DFT results

Q: What does r2SCAN give for As on the Sb site (AsSb) in AgSbO3 (silver antimonate) (space group C2/m, monoclinic) (1 of 6 replaced)?
A: The substitution energy is 0.90 eV.

Task: estimate the PBEsol result for Pb substituting for Y in AlB2-type YB2 (space group P6/mmm) (1 in 8).
Answer: substitution energy 3.86 eV